Calculated properties

At the HSE06 on r2SCAN geometries level, an O atom (bonded to 3 In and 1 Zn; 2.52 Å from the defect) at interstitial H (charge -1; as H on metal; nearest metals Zn at 1.8 Å, In at 2.0 Å, Zn at 2.1 Å, Ga at 3.1 Å and Ga at 3.4 Å) in amorphous InGaZnO4 (cooled at 3 K/ps) (remark: such values missed their lab check; a learned potential made the glass; usually not the lowest form at this charge; includes a lasting rearrangement of the glass) shows a ¹⁷O C_Q of -1.05 MHz. According to DFT (r2SCAN), an O atom (bonded to 4 In; 4.00 Å from the defect) at interstitial H (charge -1; as H on metal; nearest metals In at 1.8 Å, In at 1.9 Å, Zn at 3.1 Å, In at 3.3 Å and Ga at 3.3 Å) in amorphous indium gallium zinc oxide with an atomic ratio of In:Ga:Zn = 4:1:1 (remark: such values missed their lab check; a learned potential made the glass; usually not the lowest form at this charge) has a ¹⁷O C_Q of -1.93 MHz and a quadrupolar asymmetry parameter η<sub>Q</sub> of 0.39. According to LAK on r2SCAN geometries, an O atom (bonded to 2 In and 2 Zn at 1.92 to 2.24 Å) in amorphous In-Zn oxide (In:Zn = 1:3) (defect-free, quenched sample 2) (remark: such values missed their lab check; a learned potential made the glass) has a ¹⁷O C_Q of 1.88 MHz. According to LAK on r2SCAN geometries, an O atom (bonded to 2 In and 1 Ga; 3.06 Å from the defect) at an O vacancy (charge +2; the missing O was bonded to 2 In and 2 Ga; nearest metals Ga at 2.2 Å, In at 2.6 Å, In at 2.7 Å, Ga at 2.7 Å and Ga at 3.4 Å) in amorphous indium-gallium oxide (2:1 In:Ga) (remark: such values missed their lab check; a learned potential made the glass) has a ¹⁷O C_Q of 4.02 MHz.